DFT results

* Cd4SeS3 in Pmn21: DFT (r2SCAN) implicit (volume expansion) part of the temperature derivative of the energy gap at 300 K -0.03 meV/K, band gap shift due to zero-point lattice expansion -10 meV, lattice-expansion term of the band-gap renormalisation at 300 K -13 meV
* BaCu2Se2 in Pnma: DFT (r2SCAN) dE_g/dT at 300 K -0.17 meV/K, zero-point renormalization of the band gap -50 meV, total bandgap shift (zero-point + thermal) at 300 K -81 meV, change in band gap from 0 to 300 K -31 meV, mean optical dielectric constant 9.00
* InGa7N8 in Cm: DFT (r2SCAN) implicit (volume expansion) part of the temperature derivative of the energy gap at 300 K -0.08 meV/K, band gap shift due to zero-point lattice expansion -44 meV, lattice-expansion term of the band-gap renormalisation at 300 K -55 meV
* Li2SrNiH6 in C2/m: DFT (r2SCAN) electron-phonon contribution to the band gap temperature coefficient at 300 K (fixed lattice) -0.28 meV/K, band gap ZPR at fixed lattice parameters -366 meV, constant-volume vibrational band-gap renormalisation at 300 K -409 meV
* CuGa3As2Te2 in P-4m2: DFT (r2SCAN) implicit (volume expansion) part of the temperature derivative of the energy gap at 300 K -0.13 meV/K, band gap shift due to zero-point lattice expansion -24 meV, lattice-expansion term of the band-gap renormalisation at 300 K -47 meV
* rhombohedral BaTiO3 in R3m: DFT (r2SCAN) implicit (volume expansion) part of the temperature derivative of the energy gap at 300 K 0.17 meV/K, band gap shift due to zero-point lattice expansion 20 meV, lattice-expansion term of the band-gap renormalisation at 300 K 56 meV
* Fr2PdCl6 in Fm-3m: DFT (r2SCAN) dE_g/dT at 300 K -1.18 meV/K, zero-point renormalization of the band gap -195 meV, total bandgap shift (zero-point + thermal) at 300 K -457 meV, change in band gap from 0 to 300 K -262 meV, mean optical dielectric constant 3.30
* ordered Hf0.75Ti0.25O2 in P-1: DFT (r2SCAN) electron-phonon contribution to the band gap temperature coefficient at 300 K (fixed lattice) -0.55 meV/K, band gap ZPR at fixed lattice parameters -703 meV, constant-volume vibrational band-gap renormalisation at 300 K -792 meV
* 3C-SiC: DFT (r2SCAN) implicit (volume expansion) part of the temperature derivative of the energy gap at 300 K 0.00 meV/K, band gap shift due to zero-point lattice expansion 5 meV, lattice-expansion term of the band-gap renormalisation at 300 K 6 meV
* BaAg2SnS4 in I222: DFT (r2SCAN) electron-phonon contribution to the band gap temperature coefficient at 300 K (fixed lattice) -0.31 meV/K, band gap ZPR at fixed lattice parameters -96 meV, constant-volume vibrational band-gap renormalisation at 300 K -154 meV
* CaSnO3 in Pnma: DFT (r2SCAN) implicit (volume expansion) part of the temperature derivative of the energy gap at 300 K -0.29 meV/K, band gap shift due to zero-point lattice expansion -85 meV, lattice-expansion term of the band-gap renormalisation at 300 K -136 meV
* In6WO12 in R-3: DFT (r2SCAN) dE_g/dT at 300 K -1.04 meV/K, zero-point renormalization of the band gap -552 meV, total bandgap shift (zero-point + thermal) at 300 K -737 meV, change in band gap from 0 to 300 K -185 meV, mean optical dielectric constant 4.80